Relaxed structures from a DFT study of a Ga dangling bond (backed by two Sb and one O) near the interface of Al2O3 on Ga-terminated GaSb(001)

They can include metastable forms and reference structures, such as a clean host or a free molecule. Learned potentials proposed many of the starting structures, and made any amorphous part.

A periodic cell (Al124Ga96H3O208Sb80, net moment 1 μB), relaxed in HSE06:
511
Lattice="12.2634 12.2634 0 -12.2634 12.2634 0 -0.6517 0.1208 28.6474" pbc="T T T"
Ga 0.962 3.001 0.026
O -3.143 8.478 0.014
Ga -9.743 12.25 -0.003
Ga 0.96 15.263 0.027
O -3.147 20.737 0.013
Ga 2.759 6.545 0.321
Ga -6.33 15.03 0.348
Ga 2.756 18.806 0.328
Ga 0.244 8.508 0.355
Ga -4.947 9.141 0.381
Ga 7.311 9.139 0.379
Ga 5.934 15.03 0.351
Ga 0.242 20.77 0.358
Ga -3.779 6.589 0.499
Ga -3.782 18.852 0.495
H -5.089 7.56 1.081
H 7.172 7.559 1.082
Sb -1.533 1.866 1.404
Sb -1.536 14.127 1.403
Sb -7.715 7.953 1.672
Sb 4.549 7.953 1.669
Sb 1.371 10.555 1.757
Sb -4.288 11.117 1.825
Sb 7.978 11.117 1.818
Sb -8.037 13.63 1.752
Sb 4.226 13.628 1.752
Sb -4.845 16.73 1.816
Sb 7.419 16.731 1.82
Sb 1.37 22.819 1.758
Sb 1.628 4.692 1.891
Sb -1.601 7.37 1.915
Sb 1.624 16.953 1.894
Sb -1.603 19.632 1.915
Ga -0.319 12.211 3.05
Ga 11.944 12.213 3.05
Ga -3.109 3.05 3.245
Ga 5.78 6.144 3.209
Ga -6.281 12.133 3.219
Ga 5.986 12.133 3.217
Ga -3.109 15.314 3.245
Ga 5.778 18.406 3.212
Ga -3.127 9.187 3.294
Ga -3.125 21.453 3.292
Ga 2.98 9.147 3.365
Ga -9.254 15.275 3.42
Ga 3.011 15.275 3.42
Ga 2.978 21.412 3.366
Ga -0.104 5.958 3.485
Ga -0.105 18.224 3.488
Sb 1.289 1.454 4.726
Sb -4.764 7.601 4.733
Sb 1.29 13.718 4.723
Sb 7.542 13.749 4.719
Sb -4.723 13.75 4.718
Sb -4.762 19.867 4.731
Sb -1.641 10.725 4.832
Sb -1.64 22.99 4.833
Sb 1.447 7.605 4.87
Sb -7.785 10.696 4.875
Sb 4.481 10.695 4.873
Sb -7.771 16.846 4.905
Sb 4.492 16.846 4.909
Sb 1.446 19.871 4.872
Sb -1.68 4.483 4.952
Sb -1.682 16.748 4.952
Ga -3.24 6.133 6.343
Ga -0.078 9.195 6.324
Ga -9.366 12.247 6.315
Ga -3.222 12.248 6.321
Ga 2.9 12.247 6.309
Ga 9.045 12.25 6.325
Ga -6.178 15.287 6.313
Ga 6.086 15.285 6.313
Ga -3.239 18.4 6.344
Ga -0.077 21.463 6.327
Ga -0.128 2.948 6.436
Ga 2.938 6.083 6.427
Ga -6.237 9.12 6.371
Ga 6.028 9.121 6.371
Ga -0.128 15.212 6.432
Ga 2.937 18.348 6.428
Sb -1.628 7.662 7.82
Sb -7.784 13.792 7.808
Sb 4.481 13.79 7.808
Sb -1.626 19.928 7.822
Sb 1.407 4.547 7.934
Sb 4.475 7.6 7.949
Sb -4.711 10.705 7.883
Sb 1.415 10.698 7.89
Sb 7.555 10.706 7.884
Sb -1.707 13.721 7.949
Sb -4.715 16.814 7.889
Sb 1.404 16.812 7.933
Sb 7.55 16.811 7.891
Sb 1.415 22.962 7.9
Sb 10.558 13.722 7.958
Sb 4.473 19.865 7.952
Ga -0.142 6.135 9.412
Ga 2.89 9.132 9.441
Ga -3.112 9.191 9.367
Ga -0.118 12.209 9.44
Ga -6.271 12.27 9.37
Ga 5.997 12.272 9.372
Ga -9.266 15.285 9.417
Ga 2.993 15.281 9.41
Ga -6.273 18.272 9.45
Ga 5.99 18.272 9.445
Ga -0.14 18.402 9.414
Ga -3.108 21.459 9.37
Ga -3.208 3.056 9.481
Ga -12.374 12.216 9.454
Ga -3.209 15.318 9.471
Ga 2.891 21.396 9.453
Sb -4.618 7.565 10.788
Sb 4.433 10.736 10.842
Sb -4.614 19.832 10.79
Sb -7.832 10.743 10.853
Sb -10.823 13.787 10.934
Sb 1.43 13.778 10.917
Sb -1.646 4.616 10.963
Sb -1.619 10.683 11.006
Sb -4.792 13.814 11.005
Sb 7.471 13.813 11.018
Sb -1.652 16.88 10.953
Sb -1.614 22.95 11.013
Sb 1.351 7.621 11.054
Sb -7.772 16.736 11.059
Sb 4.49 16.732 11.051
Sb 1.354 19.879 11.067
Ga -6.182 9.151 12.108
Ga 6.088 9.157 12.11
Ga -0.035 3.13 12.45
Ga 2.953 12.249 12.44
Ga -3.159 12.302 12.434
Ga 9.117 12.308 12.447
Ga -0.057 15.378 12.427
Ga 2.907 6.013 12.531
Ga -3.199 6.123 12.498
Ga -9.293 12.274 12.47
Ga 2.913 18.262 12.536
Ga -3.19 18.393 12.498
Ga -0.159 9.179 12.663
Ga -0.147 21.453 12.672
Ga -6.296 15.229 12.757
Ga 5.954 15.231 12.759
Sb -7.556 7.58 13.661
Sb 4.706 7.588 13.657
Sb -4.803 10.678 13.705
Sb 7.463 10.684 13.71
Sb -1.609 13.877 13.937
Sb -1.589 1.619 13.95
Sb -4.64 4.626 14.138
Sb -10.799 10.813 14.09
Sb 1.453 10.801 14.075
Sb -4.633 16.896 14.136
Sb 1.428 4.51 14.203
Sb -1.851 7.694 14.2
Sb 4.3 13.625 14.234
Sb 1.406 16.738 14.179
Sb -1.839 19.959 14.203
Sb -7.935 13.655 14.269
Ga -8.828 9.32 15.083
Ga 3.427 9.321 15.081
Ga -6.535 11.676 15.399
Ga 5.72 11.674 15.402
Ga -0.416 5.922 15.527
Ga -3.797 9.077 15.496
Ga 8.467 9.075 15.497
Ga -12.189 12.619 15.544
Ga 0.064 12.614 15.515
Ga -0.407 18.18 15.532
Ga -2.78 3.344 15.584
Ga -5.981 6.455 15.575
Ga -2.778 15.61 15.582
Ga -5.985 18.723 15.564
Ga 2.433 14.783 15.846
O 2.387 7.922 16.02
Ga -9.807 14.823 16.021
O 2.397 20.186 16.03
O -7.422 10.116 16.1
O 4.834 10.115 16.101
O -5.32 8.187 16.247
O 6.943 8.185 16.247
O -1.484 4.585 16.328
O 4.404 5.615 16.295
O -6.281 15.185 16.327
O 5.981 15.19 16.338
O -1.483 16.85 16.33
O 4.436 17.901 16.32
O -0.347 9.458 16.386
O -0.343 21.718 16.396
O -5.28 12.351 16.633
O 6.981 12.351 16.63
O 1.154 13.644 16.579
O -11.114 13.634 16.655
Al 0.876 8.357 16.839
Al 0.883 20.62 16.845
O -3.222 10.288 16.911
O 9.039 10.281 16.914
Al 3.395 6.828 17.012
O -3.497 14.607 16.978
O 8.766 14.602 16.98
H 3.184 15.476 16.997
Al 3.406 19.098 17.029
O -0.935 12.184 17.08
O 11.316 12.179 17.091
Al -5.195 14.073 17.107
Al 7.066 14.073 17.104
Al -6.88 16.597 17.084
Al 5.401 16.603 17.112
O 0.334 6.712 17.174
Al -1.466 10.51 17.17
O 0.344 18.972 17.175
Al -1.469 22.767 17.176
O -5.559 5.545 17.317
O -5.597 17.812 17.32
Al -6.475 8.998 17.4
Al 5.783 8.996 17.397
O 4.25 8.18 17.839
O -1.004 2.484 17.889
Al -0.771 4.178 17.897
O -8.01 8.191 17.855
Al -4.409 11.246 17.926
Al 7.852 11.246 17.923
O -1 14.747 17.879
Al -0.769 16.444 17.901
O -6.048 10.532 18.262
O 6.214 10.53 18.26
Al 0.102 1.015 18.369
O 1.583 8.954 18.377
Al 0.107 13.286 18.353
O 1.584 21.213 18.387
O 0.943 4.291 18.473
O -3.188 6.897 18.521
Al -2.534 14 18.484
Al 9.729 13.993 18.486
O 0.938 16.563 18.483
O -3.207 19.153 18.515
O 2.725 6.223 18.569
Al -4.808 6.426 18.621
O -7.787 16.082 18.561
O 4.585 16.128 18.65
O 2.737 18.488 18.582
Al -4.827 18.687 18.619
O -3.743 12.635 18.744
O 8.529 12.624 18.748
O -11.146 11.745 18.838
O 1.127 11.754 18.821
O -5.847 14.137 18.757
O 6.428 14.118 18.758
Al 0.788 6.082 18.856
O -5.707 7.955 18.885
O 6.543 7.955 18.887
O -1.13 10.15 18.876
O -8.209 12.737 18.904
O 4.064 12.748 18.904
Al 0.79 18.347 18.863
O -1.135 22.403 18.882
O -1.031 5.457 19.076
Al -9.077 8.731 19.14
Al 3.187 8.729 19.125
O -1.038 17.729 19.072
Al 0.599 10.17 19.194
Al -7.518 14.378 19.164
Al 4.765 14.389 19.18
Al 0.592 22.423 19.203
O -10.743 14.027 19.413
O 1.519 14.032 19.399
Al 3.659 5.038 19.544
Al -7.118 11.317 19.488
Al 5.145 11.323 19.483
Al 3.684 17.322 19.572
O -3.917 10.106 19.656
O 8.338 10.101 19.664
O -8.688 10.373 19.678
O 3.578 10.37 19.661
Al -9.806 12.507 19.7
Al 2.464 12.518 19.691
O -3.44 14.98 19.688
O 8.83 14.972 19.697
O -1.27 1.065 19.762
Al -2.073 6.647 19.766
O -1.271 13.334 19.755
Al -2.092 18.907 19.761
Al 1.146 3.359 19.968
Al 1.159 15.627 19.966
O -4.87 5.416 20.127
Al -2.284 9.907 20.14
Al -4.653 13.577 20.102
Al 7.614 13.568 20.105
O -4.88 17.673 20.121
Al -2.292 22.167 20.145
Al -5.229 9.023 20.167
Al 7.022 9.021 20.169
O 0.756 7.001 20.327
O 0.763 19.258 20.338
O 2.583 4.188 20.641
O -2.087 8.251 20.59
O 2.599 16.45 20.643
O -2.095 20.508 20.588
O 4.73 5.923 20.658
O -6.169 12.458 20.671
O 6.103 12.45 20.671
O 4.74 18.217 20.684
O 0.819 9.744 20.847
O -6.486 10.066 20.774
O 5.762 10.063 20.777
O -8.076 14.481 20.84
O 3.259 8.262 20.897
O 4.185 14.464 20.851
O 3.255 20.535 20.915
O 0.819 22.002 20.856
Al -4.222 3.887 20.959
Al -4.217 16.15 20.957
O -0.078 3.561 21.199
O -0.064 15.828 21.199
Al -1.97 1.824 21.255
Al -1.966 14.083 21.254
O -5.373 14.86 21.267
O 6.887 14.859 21.262
O -9.622 11.812 21.401
O 2.652 11.809 21.39
O -3.417 12.971 21.448
Al -5.812 6.142 21.543
O 8.846 12.969 21.453
Al -5.819 18.396 21.537
O -1.885 6.08 21.557
Al -8.927 10.12 21.583
Al 3.356 10.116 21.572
O -1.894 18.337 21.553
O -5.113 7.898 21.658
O 7.141 7.893 21.657
Al 1.316 7.993 21.65
O -1.753 10.613 21.729
Al 1.314 20.25 21.661
O -1.756 22.869 21.734
O -2.7 15.725 21.845
O -2.709 3.466 21.855
Al 3.817 6.848 21.869
Al -6.749 14.096 21.941
Al 3.828 19.133 21.897
Al -1.336 4.5 21.988
Al 5.516 14.097 21.95
Al -1.329 16.762 21.981
Al -6.087 11.287 22.069
Al 6.177 11.286 22.07
Al -9.216 15.391 22.052
Al 3.052 15.388 22.055
Al -1.744 7.702 22.208
O -10.494 14.136 22.225
O 1.773 14.133 22.221
Al -1.749 19.959 22.205
Al -0.067 10.197 22.295
Al -0.068 22.454 22.304
O -4.967 4.888 22.478
Al -3.057 11.627 22.463
Al 9.206 11.623 22.465
O -4.957 17.154 22.474
O -4.485 10.533 22.573
O 7.777 10.529 22.572
O -0.898 1.598 22.714
O 2.284 6.651 22.69
O -0.218 8.404 22.696
O -0.892 13.859 22.709
O 2.29 18.917 22.704
O -0.225 20.659 22.699
O 2.17 9.357 22.825
O -7.625 10.63 22.846
O 4.642 10.632 22.85
Al 1.982 12.546 22.831
Al -10.291 12.55 22.842
O 2.157 21.623 22.838
O 5.166 6.55 22.978
O 5.177 18.834 23.001
Al 0.446 2.866 23.064
Al -4.574 8.815 23.128
Al 7.686 8.81 23.125
O -6.128 12.883 23.118
O 6.14 12.884 23.12
Al 0.449 15.129 23.061
O -7.77 15.092 23.154
O 4.498 15.097 23.16
O 1.969 3.972 23.273
O -11.761 11.585 23.289
O 0.509 11.586 23.283
O 1.973 16.232 23.276
O -2.976 8.013 23.453
O -2.981 20.269 23.451
O -0.65 4.301 23.57
O -0.648 16.564 23.567
O -2.39 12.149 23.968
O 9.871 12.145 23.971
Al -4.466 4.421 24.055
Al 2.073 5.514 24.096
O -8.984 12.734 24.08
O 3.282 12.737 24.076
Al -4.465 16.684 24.052
Al 2.076 17.772 24.101
Al -0.67 0.49 24.163
Al -0.665 12.753 24.159
Al -8.026 11.266 24.425
Al 4.237 11.267 24.425
Al 1.938 9.119 24.535
Al 1.937 21.383 24.549
O -3.097 5.341 24.609
Al 5.081 5.904 24.608
Al -5.33 13.544 24.576
Al 6.934 13.543 24.581
Al -8.272 14.301 24.629
Al 3.991 14.302 24.632
O -4.216 14.986 24.595
O 8.047 14.986 24.6
O -3.095 17.598 24.614
Al 5.084 18.17 24.621
O -5.353 9.025 24.677
O 6.91 9.022 24.676
O 0.518 1.81 24.756
O 0.518 14.076 24.755
Al -2.773 7.01 24.951
Al -2.773 19.27 24.951
O 3.573 5.148 25.053
O -5.819 17.182 25.14
O 6.447 17.182 25.148
O 3.574 17.412 25.06
Al -0.915 4.976 25.179
O -9.272 10.333 25.198
O 2.987 10.334 25.192
O -4.633 12.108 25.202
O 7.628 12.107 25.206
Al -0.914 17.238 25.178
O 0.812 5.606 25.31
O 2.317 7.579 25.302
O 0.813 17.868 25.311
O 2.316 19.845 25.317
O 0.396 9.128 25.412
O 0.392 21.391 25.417
O -6.818 13.882 25.532
O 5.445 13.88 25.535
O -1.183 6.784 25.565
O -1.183 19.045 25.566
Al -2.85 12.018 25.727
Al 9.411 12.015 25.731
O -7.117 7.235 25.769
O 5.146 7.234 25.754
Al -5.246 10.477 25.811
Al 7.015 10.475 25.812
O -6.902 11.301 25.793
O 5.359 11.299 25.794
O -0.969 11.824 25.808
O -0.972 24.088 25.813
O -9.263 14.918 25.894
O 3.001 14.918 25.897
Al 0.519 7.299 26.038
Al 0.518 19.56 26.043
Al -3.09 2.959 26.103
Al -3.088 15.225 26.098
O -1.536 3.704 26.194
O -3.642 7.834 26.164
O -1.532 15.965 26.195
O -3.643 20.095 26.163
Al 1.296 2.326 26.268
Al -5.487 7.809 26.306
Al 6.774 7.808 26.3
Al 1.295 14.59 26.268
O -3.496 10.524 26.457
Al -0.135 10.451 26.496
O 8.765 10.521 26.459
Al -0.137 22.715 26.501
Al 3.585 7.489 26.57
Al 3.585 19.754 26.584
Al 3.179 4.369 26.73
O -3.066 13.545 26.694
O 9.196 13.542 26.698
Al 3.18 16.633 26.736
Al -7.09 12.737 26.917
Al 5.173 12.735 26.919
Al -9.245 10.49 26.974
Al 3.017 10.487 26.969
Al -5.707 16.922 26.954
Al 6.559 16.921 26.961
O 1.417 3.846 27.25
Al -2.963 9.088 27.249
O -5.815 9.321 27.162
O 6.444 9.317 27.16
O -4.377 15.761 27.238
O 7.887 15.759 27.245
Al -2.964 21.348 27.249
O -10.924 10.961 27.305
O 1.34 10.959 27.304
O 1.417 16.109 27.252
O -5.287 6.324 27.444
O -7.336 16.26 27.434
O 4.929 16.261 27.439
O -5.293 18.588 27.439
O 3.106 6.038 27.493
O -8.783 8.938 27.483
O 3.479 8.934 27.473
O -1.253 9.463 27.504
O -8.632 12.089 27.539
O 3.631 12.085 27.538
O 3.106 18.301 27.501
O -1.256 21.726 27.507
O -11.403 13.736 27.802
O 0.86 13.735 27.801
O 0.679 7.461 27.877
O 0.677 19.723 27.882
O -6.028 13.559 28.101
O 6.235 13.557 28.104
Ga -4.159 13.965 28.244
Ga 8.104 13.96 28.249
Ga 1.869 12.37 28.643
